First-principles data

CsCl-type ZrZn, (111) facet, top layer Zr, then Zn / DFT-r2SCAN / work function 2.93 eV
AuCu3-type YSn3 [Pm-3m], (100) surface, ending in half a plane of Sn over YSn / DFT-r2SCAN / work function 4.40 eV
Dy₂Co₇B₃ [P6/mmm, hexagonal], (101̄0) facet, top layer CoB₃, then 8 Co / DFT-r2SCAN / work function 5.06 eV
Ti₃NiIr₂GaAl₂ [Amm2, orthorhombic], (131) facet, top layer 2 Ir, then 2 Ti / DFT-r2SCAN / work function 4.42 eV
TiGe [Pnma], (210) surface, ending in Ge over Ti / DFT-r2SCAN / work function 4.35 eV
Ba2IrPtZn6 [Fm-3m], (110) surface, ending in 4 Zn over Ba2IrPtZn2 / DFT-r2SCAN / work function 3.68 eV
cubic strontium iron molybdenum oxide, (111) facet, top layer SrO₃, then Mo / DFT-r2SCAN / work function 3.64 eV
SmRhSi₃ [I4mm, tetragonal], (100) facet, top layer SmRhSi₃, then SmRhSi₃ / DFT-r2SCAN / work function 4.05 eV
Ba₅Sn₃ [I4/mcm, tetragonal], (001) facet, top layer 2 Ba, then BaSn₂ / DFT-r2SCAN / work function 2.55 eV
Sc₅NiZn₄ [P4/mmm, tetragonal], (105) facet, top layer Sc₅NiZn₄, then Sc₅NiZn₄ / DFT-r2SCAN / work function 3.83 eV
IrCuAl₂ [Cmme, orthorhombic], (010) facet, top layer CuAl, then IrAl / DFT-r2SCAN / work function 4.56 eV
Y₆PtS₅ [C2/m, monoclinic], (131) facet, top layer Y₆PtS₅, then Y₆PtS₅ / DFT-r2SCAN / work function 2.73 eV
Fe₅Si [P3̄m1, trigonal], (011̄2) facet, top layer Fe₅Si, then Fe₅Si / DFT-r2SCAN / work function 4.75 eV
ZrFe₆Ge₄ [R3̄m, rhombohedral], (0001) facet, top layer Ge, then 3 Fe / DFT-r2SCAN / work function 5.20 eV
perovskite-type LuRh₃B, (110) facet, top layer 2 Rh, then LuRhB / DFT-r2SCAN / work function 4.15 eV
Ti3InN [Pm-3m], (100) surface, ending in Ti2N over TiIn / DFT-r2SCAN / work function 3.59 eV
ReB2-type tungsten diboride [P6₃/mmc, hexagonal], (0001) facet, top layer B, then B / DFT-r2SCAN / work function 5.06 eV
antiperovskite Ti₃AlN, (111) facet, top layer a half layer of N, then Ti₃Al / DFT-r2SCAN / work function 4.65 eV
La₄AlSi₃ [Pmm2, orthorhombic], (100) facet, top layer La₂AlSi, then La₂Si₂ / DFT-r2SCAN / work function 2.89 eV
Sc₄BBi₂ [I4/mmm, tetragonal], (103) facet, top layer Sc, then ScB / DFT-r2SCAN / work function 2.91 eV
HfNi4P2 [P42/mnm], (110) surface, ending in 2 Ni over 2 Ni and P / DFT-r2SCAN / work function 4.41 eV
Ca3GaO [Pm-3m], (110) surface, ending in 2 Ca over CaGaO / DFT-r2SCAN / work function 2.75 eV
Zr₄NbC₅ [I4/mmm, tetragonal], (101) facet, top layer a half layer of C, then Zr, C, Zr, C and Nb / DFT-r2SCAN / work function 3.26 eV
Zr₅Al₃C [P6₃/mcm, hexagonal], (101̄1) facet, top layer ZrAl, then ZrAl and ZrAl / DFT-r2SCAN / work function 3.67 eV